Calculated properties

BaIn2O4 in R-3m, +1.8% shear strain between [1-100] and [11-20]; rev-vdW-DF2 (remark: doubtful); hole conductivity effective mass (directional harmonic mean) 2.711 m_0